Computed values

niobium disilicide (NbSi$_{2}$) (P6$_{2}$22), off-center P on the Nb site by RPBE + defect scattering theory (remark: not checked against measurements) → residual resistivity in the dilute limit (averaged over directions) 63.9 μΩ cm per at.%